KBeInSiS4 (C2) by DFT (r2SCAN) → calculated Kane energy at the minimum direct band gap 0.90 eV
Ba2ZrPoO6 (Fm-3m) by DFT (r2SCAN) → calculated Kane energy at the minimum direct band gap 0.75 eV
InTeBr (P3m1) by r2SCAN+rVV10 → calculated Kane energy at the minimum direct band gap 7.93 eV
triclinic F10Si3 (#2) by DFT (r2SCAN) → calculated Kane energy at the minimum direct band gap 3.74 eV
monoclinic Cu2In2S3Te (#5) by DFT (r2SCAN) → calculated Kane energy at the minimum direct band gap 1.45 eV
orthorhombic Cu3Li3S2Se (#63) by r2SCAN+rVV10 → calculated Kane energy at the minimum direct band gap 3.99 eV
Dy9S8F11 (P63/mmc) by r2SCAN+rVV10 (remark: 4f levels left out) → calculated Kane energy at the minimum direct band gap 3.39 eV
monoclinic Al7GaTe12 (#6) by r2SCAN+rVV10 → calculated Kane energy at the minimum direct band gap 0.07 eV
rhombohedral Bi2CaNa4 (#166) by DFT (r2SCAN) → calculated Kane energy at the minimum direct band gap 3.42 eV
monoclinic F42Si13 (#6) by DFT (r2SCAN) → calculated Kane energy at the minimum direct band gap 2.70 eV
tetragonal CrO6TaTi (#102), gap: HSE06, wavelength: 193, thickness: 500 by DFT (r2SCAN) → calculated Kane energy at the minimum direct band gap 0.00 eV
rhombohedral Hf3N2O3 (#166) by DFT (r2SCAN) → calculated Kane energy at the minimum direct band gap 0.02 eV
trigonal O9Ta2V4 (#165) by r2SCAN+U → calculated Kane energy at the minimum direct band gap 0.00 eV, calculated energy of the absorption threshold above the fundamental gap 0.05 eV, Δn(589 nm) 0.072, refractive index at 589 nm 3.06
rhombohedral PtSeSn (#146), gap: HSE06, wavelength: 589, thickness: 500 by r2SCAN+rVV10 → calculated Kane energy at the minimum direct band gap 0.30 eV
rhombohedral CuO3Sm (#167) by r2SCAN+U (remark: 4f levels left out) → calculated Kane energy at the minimum direct band gap 0.49 eV, calculated energy of the absorption threshold above the fundamental gap 0.28 eV, Δn(589 nm) 0.345, refractive index at 589 nm 2.16
tetragonal FeMgO4Sc (#91), gap: HSE06, wavelength: 193, thickness: 500 by r2SCAN+U → calculated Kane energy at the minimum direct band gap 0.00 eV
monoclinic BaF2O3W (#4), gap: HSE06, wavelength: 355, thickness: 500 by DFT (r2SCAN) → calculated Kane energy at the minimum direct band gap 0.29 eV
monoclinic LuNbO3 (#4) by DFT (r2SCAN) → calculated Kane energy at the minimum direct band gap 1.16 eV
LaBiTc2O10 (Pc), gap: HSE06, wavelength: 589, thickness: 500 by DFT (r2SCAN) → calculated Kane energy at the minimum direct band gap 0.19 eV
GaSe (P-6m2) by DFT (r2SCAN) → calculated Kane energy at the minimum direct band gap 3.13 eV
monoclinic GaN5 (#8) by DFT (r2SCAN) → calculated Kane energy at the minimum direct band gap 1.94 eV
α-ferric oxide by r2SCAN+U → calculated Kane energy at the minimum direct band gap 0.05 eV, calculated energy of the absorption threshold above the fundamental gap 0.04 eV, Δn(589 nm) 0.255, refractive index at 589 nm 2.87; vs experimental value: size of the birefringence = 0.28 (hematite, at 589 nm, approximate), refractive index = 3.01 (at 589 nm, 298 K)
orthorhombic As8Cs8NaYZr3 (#16) by DFT (r2SCAN) → calculated Kane energy at the minimum direct band gap 0.05 eV
monoclinic B3KS5 (#5), gap: HSE06, wavelength: 589, thickness: 500 by DFT (r2SCAN) → calculated Kane energy at the minimum direct band gap 0.07 eV
rhombohedral O6RbSc2Ta (#148), gap: HSE06, wavelength: 589, thickness: 500 by DFT (r2SCAN) → calculated Kane energy at the minimum direct band gap 0.00 eV
Dy6H8S5 (R-3m) by r2SCAN+rVV10 (remark: 4f levels left out) → calculated Kane energy at the minimum direct band gap 0.00 eV
monoclinic S14Se10Te6W15 (#8) by DFT (r2SCAN) → calculated Kane energy at the minimum direct band gap 0.00 eV
triclinic Be2H11Si6 (#2) by DFT (r2SCAN) → calculated Kane energy at the minimum direct band gap 0.07 eV
spinel CdLu2S4 by r2SCAN+rVV10 → calculated Kane energy at the minimum direct band gap 1.26 eV
trigonal Al2MnSb2Te (#156), gap: HSE06, wavelength: 248, thickness: 500 by r2SCAN+rVV10 → calculated Kane energy at the minimum direct band gap 0.19 eV
In2GaSiS3 (P-3m1) by DFT (r2SCAN) → calculated Kane energy at the minimum direct band gap 2.33 eV
triclinic Cd6Cs6Te11 (#1), gap: HSE06, wavelength: 589, thickness: 500 by r2SCAN+rVV10 → calculated Kane energy at the minimum direct band gap 0.00 eV